Computed values

formula; space group; case; theory; result
spinel ZnSc₂O₄; -; -; DFT (r2SCAN); "lowest Γ-point phonon frequency excluding acoustic modes (imaginary reported as negative) 117.3 1/cm; lattice thermal conductivity (κ_xx + κ_yy + κ_zz)/3 at room temperature 15.82 W m⁻¹ K⁻¹; average κ_L at room temperature (isotopically pure) 16.00 W m⁻¹ K⁻¹"
ZnPt2In; Pmm2; -; DFT-PBEsol; lowest Γ-point phonon frequency excluding acoustic modes (imaginary reported as negative) 46.74 1/cm
V; P6/mmm; -; DFT-PBEsol; lowest Γ-point phonon frequency excluding acoustic modes (imaginary reported as negative) -210.4 1/cm
VW₃N₄; Amm2; -; PET-OMAD-S (machine-learned potential); lowest Γ-point phonon frequency excluding acoustic modes (imaginary reported as negative) 127.1 1/cm
Zn₄SeTe₃; P4/mmm; -; HISS; lowest Γ-point phonon frequency excluding acoustic modes (imaginary reported as negative) -102.8 1/cm
Ga; R3̄m; at 1 GPa; DFT-PBEsol; lowest Γ-point phonon frequency excluding acoustic modes (imaginary reported as negative) 17.26 1/cm
Zn4OTe3; P-43m; -; DFT (r2SCAN); lowest Γ-point phonon frequency excluding acoustic modes (imaginary reported as negative) 64.37 1/cm
LiAgGa2Te4; I-4; +2.4% uniaxial strain along [110]; hybrid DFT (HSE06); lowest Γ-point phonon frequency excluding acoustic modes (imaginary reported as negative) 39.89 1/cm